First-principles data

Cr4Ti5GeO18 (space group P1) / derived from displacements and Berry phases for the dielectric response (r2SCAN) / lowest polar phonon frequency 142 cm-1
Y2IrO6 (space group P21/c) / derived from displacements and Berry phases for the dielectric response (r2SCAN) / lowest polar phonon frequency 165 cm-1
Ba3NiO4 (space group R-3) / derived from displacements and Berry phases for the dielectric response (r2SCAN+U) / lowest polar phonon frequency 69 cm-1
monoclinic NiNb2O6 (nickel niobium oxide) (space group #14) / derived from displacements and Berry phases for the dielectric response (r2SCAN+U) / lowest polar phonon frequency 146 cm-1
orthorhombic SrCu2O3 (strontium copper oxide) (space group #65) / derived from displacements and Berry phases for the dielectric response (r2SCAN+U+rVV10) / lowest polar phonon frequency 128 cm-1
monoclinic Cu2Ti2GeO8 (space group #12) / derived from displacements and Berry phases for the dielectric response (r2SCAN+U) / lowest polar phonon frequency 141 cm-1
monoclinic CoGeNb2O8 (space group #12) / derived from displacements and Berry phases for the dielectric response (r2SCAN+U) / lowest polar phonon frequency 100 cm-1
monoclinic Cu2Ge3O8 (space group #12) / derived from displacements and Berry phases for the dielectric response (r2SCAN+U) / lowest polar phonon frequency 158 cm-1
triclinic Na2CuTiO4 (sodium copper titanium oxide) (space group #2) / derived from displacements and Berry phases for the dielectric response (r2SCAN) / lowest polar phonon frequency 140 cm-1
LaFeF6 (space group R-3) / derived from displacements and Berry phases for the dielectric response (r2SCAN+U) / lowest polar phonon frequency 97 cm-1
triclinic Mn4Ti3Ge5O20 (space group #2) / derived from displacements and Berry phases for the dielectric response (r2SCAN+U) / lowest polar phonon frequency 106 cm-1
orthorhombic Mn2TiO6 (manganese titanium oxide) (space group #58) / derived from displacements and Berry phases for the dielectric response (r2SCAN+U) / lowest polar phonon frequency 150 cm-1
Cu2AlO3 (space group Pmmn) / derived from displacements and Berry phases for the dielectric response (r2SCAN+U+rVV10) / lowest polar phonon frequency 120 cm-1
orthorhombic MnTiGeO5 (space group #62) / derived from displacements and Berry phases for the dielectric response (r2SCAN+U) / lowest polar phonon frequency 72 cm-1
triclinic Na8Cu4Ti3SnO16 (space group #2) / derived from displacements and Berry phases for the dielectric response (r2SCAN+U) / lowest polar phonon frequency 123 cm-1
monoclinic CaFeF5 (calcium iron fluoride) (space group #15) / derived from displacements and Berry phases for the dielectric response (r2SCAN+U) / lowest polar phonon frequency 118 cm-1
monoclinic BaRuO4 (barium ruthenium oxide) (space group #14) / derived from displacements and Berry phases for the dielectric response (r2SCAN) / lowest polar phonon frequency 62 cm-1
orthorhombic BeFeF4 (beryllium iron fluoride) (space group #63) / derived from displacements and Berry phases for the dielectric response (r2SCAN+rVV10) / lowest polar phonon frequency 101 cm-1
MnTiO3 (space group R3c) / derived from displacements and Berry phases for the dielectric response (r2SCAN+U) / lowest polar phonon frequency 183 cm-1
monoclinic CoSnTa2O8 (cobalt tin tantalum oxide) (space group #15) / derived from displacements and Berry phases for the dielectric response (r2SCAN+U) / lowest polar phonon frequency 188 cm-1
monoclinic CuAlF5 (copper aluminum fluoride) (space group #15) / derived from displacements and Berry phases for the dielectric response (r2SCAN+U+rVV10) / lowest polar phonon frequency 120 cm-1
monoclinic Na14Cu7Ti5Sn2O28 (space group #10) / derived from displacements and Berry phases for the dielectric response (r2SCAN+U) / lowest polar phonon frequency 58 cm-1
triclinic Na4Cu2TiGeO8 (space group #2) / derived from displacements and Berry phases for the dielectric response (r2SCAN+U) / lowest polar phonon frequency 139 cm-1
monoclinic Na2CuZrO4 (sodium copper zirconium oxide) (space group #12) / derived from displacements and Berry phases for the dielectric response (r2SCAN+U) / lowest polar phonon frequency 131 cm-1
YTiRuO6 (space group Pmn21) / derived from displacements and Berry phases for the dielectric response (r2SCAN) / lowest polar phonon frequency 98 cm-1
MnTi2O5 (space group Cmcm) / derived from displacements and Berry phases for the dielectric response (r2SCAN+U) / lowest polar phonon frequency 217 cm-1
orthorhombic Na2NiTiO4 (sodium nickel titanium oxide) (space group #57) / derived from displacements and Berry phases for the dielectric response (r2SCAN+U) / lowest polar phonon frequency 157 cm-1
orthorhombic PbCu2O3 (lead copper oxide) (space group #59) / derived from displacements and Berry phases for the dielectric response (r2SCAN+U+rVV10) / lowest polar phonon frequency 74 cm-1